First-principles data

| Formula | Space group | System | Method | Remark | Result |
|---|---|---|---|---|---|
| dissociation of Ir(acac)3* into Ir(acac)2* and acac* on Ir(211) with 5.5 preadsorbed H atoms per nm² | - | 1.82 nm² cell, acac: acetylacetonate | RPBE//rev-vdW-DF2 | DFT didn't follow the whole path; the reactant is unbound in this method, so this means little | E$_{TS}$ − E$_{IS}$, with the adsorbed reactant as initial state 1.52 eV |
| tetragonal SrTiO$_3$(001) (clean, SrO-terminated) | - | etch step PF3(g) → F (on 3 Sr and 1 Ti) + PF2 (on 1 O and 2 Sr), with the surface's Ti-O, Sr-O and Sr-O parted (PF3 breaking its P-F bond), in-plane supercell area: 1.21 nm2 | RPBE//r2SCAN+rVV10 | not checked against measurements; the path starts from an adduct; the saddle covers only a later part of the step; the saddle covers only part of the step; the saddle may be that of another motion | E$_a$,rev 0.18 eV |
| O vacancy near the interface of nitrided SiO2 on 4H-SiC(11-20) | - | 0.6 Å from interface 1 in a-SiO$_2$, coordinated by 2 Si | r2SCAN meta-GGA | one site in one model; the defect moves or rebonds away from this site; the same calculation in HSE06 missed its lab check | defect effective U parameter centered on charge state -1 -1.24 eV |
| gas-phase dissociative attachment (e + WCl$_5$(SH) → SH⁻ + WCl$_5$) | - | - | CCSD(T)//ωB97X-D3(BJ) | not checked against measurements; some of this molecule's thresholds have a large triples correction | thermodynamic energy threshold E$_{thr}$ at 0 K -0.83 eV |
| Ru(cymene)(tmm) adsorbed on Ru(0001) precovered with 7.5 CO per nm² | - | 1.59 nm² cell, cymene: p-cymene, tmm: trimethylenemethane | rev-vdW-DF2 | - | shortest C–Ru bond length between adsorbate and surface 2.23 Å; maximum Ru-C bond length within the adsorbate 2.37 Å; length of the longest C-C bond within the adsorbed species 1.54 Å; d(C–H) in the adsorbate 1.15 Å |
| H_i near the interface of In$_{0.5}$Ga$_{0.5}$P grown pseudomorphically on GaAs(001) | - | 0.4 Å into GaAs from interface 1, bonded to 1 P in charge state +1 and to 1 Ga in charge state -1 | r2SCAN meta-GGA | one site in one model; its depth differs with its charge; the same calculation in HSE06 missed its lab check | +1/-1 trap level above the GaAs valence band edge 0.62 eV |
| amorphous In-Ga oxide (In:Ga = 1:2) | - | O atom (bonded to 2 Ga; 3.40 Å from the defect) at an O vacancy holding one H (charge -1; as H on metal; the missing O was bonded to 3 Ga; nearest metals Ga at 1.9 Å, Ga at 2.2 Å, Ga at 2.5 Å, Ga at 2.5 Å and Ga at 2.9 Å) | LAK on r2SCAN geometries | such values missed their lab check; a learned potential made the glass; metals trap two of the electrons, and in HSE06 such forms are almost never as stable as charge +1; includes a lasting rearrangement of the glass | ¹⁷O C_Q -5.82 MHz |
| gas-phase dissociative electron attachment e⁻ + B(iPr)3 → B(iPr)2⁻ + iPr | - | - | ωB97M-V//ωB97X-D3(BJ) | not checked against measurements | thermodynamic energy threshold E$_{thr}$ at 0 K 3.87 eV |
| MoSi$_2$ | I4/mmm, tetragonal | B diffusing interstitially | r2SCAN meta-GGA | not checked against measurements | migration barrier for 3D diffusion without ZPE correction 2.72 eV; 3D migration energy barrier E$_m$ with zero-point correction 2.67 eV |
| (10-10)-oriented AlN whose outermost Al atoms each carry one NH$_2$ and whose outermost N atoms each carry one H | - | N atom (in H7N3Ta; bonded to 3 H and Ta) of the adsorbed product of the step N-H* + N-Ta(NH2)4* → (N)2Ta(NH2)3* + NH3 (earlier: TaCl5 binds at N-H and loses Cl as HCl, then NH3 replaces the grafted group's Cl with NH2, releasing HCl (four times)), θ = 1.08 nm⁻² | r2SCAN ΔSCF on r2SCAN+rVV10 geometries | not checked against measurements; one NH2 had gained or lost an atom beforehand, which the equation doesn't show; the product may have lower forms | ΔBE(N 1s) vs. gas-phase NH$_3$ (reference N bonded to 3 H) -0.05 eV; ΔBE_initial(N 1s) vs. N bonded to 3 H in NH$_3$(g) 1.50 eV; screening contribution to the N 1s binding energy shift with respect to N bound to 3 H atoms in gaseous NH$_3$ -1.55 eV |
| amorphous InGaZnO4 (cooled at 3 K/ps) | - | O atom (bonded to 2 In, 1 Ga and 1 Zn; 3.57 Å from the defect) at interstitial H (charge +1; as a hydroxyl; nearest metals Ga at 2.4 Å, Zn at 2.5 Å, In at 2.6 Å, In at 3.1 Å and Zn at 3.1 Å) | LAK on r2SCAN geometries | such values missed their lab check; a learned potential made the glass | ¹⁷O C_Q -2.86 MHz |
| hydroxylated (-111) surface of monoclinic HfO$_2$ with 2.3 terminal and 2.3 bridging OH groups per nm² | - | Hf atom (in C16H41HfN4; bonded to 4 N, and to O of the surface) of reacted Hf(NEt2)4 (turned into C16H41HfN4 (with H from the slab, on O)), θ = 0.57 nm⁻² | HSE06 ΔSCF on r2SCAN+rVV10 geometries | not checked against measurements; other products may be lower; less sure for a transition metal in a compound | core-level Hf 4f7/2 binding-energy shift (relative to Hf bonded to 4 N in gaseous Hf(NEt2)4) 0.03 eV |